Crystal & Symmetry & Theory & Shear modulus [GPa] & Young's modulus [GPa] & Poisson ratio & Density [g/cm³] & Hydrostatic bulk modulus [GPa] & Universal anisotropy index \\
\hline
Fe6CoRh & P4/mmm & DFT (r2SCAN) & 92.0 & 239 & 0.30 & 8.57 & 200 & 0.35 \\
CaAsO$_3$ & P$\bar{1}$, no. 2 & DFT (r2SCAN) & 30.7 & 78.3 & 0.28 & 3.74 & 55.8 & 1.0 \\
MgW$_4$O$_{12}$ & P1, no. 1 & r2SCAN+U & 76.6 & 186 & 0.21 & 7.63 & 106 & 0.94 \\
V$_4$(P$_4$O$_{13}$)(PO$_4$)(P$_2$O$_7$) & P$\bar{1}$, no. 2 & r2SCAN+U & 49.1 & 126 & 0.28 & 3.04 & 95.3 & 0.73 \\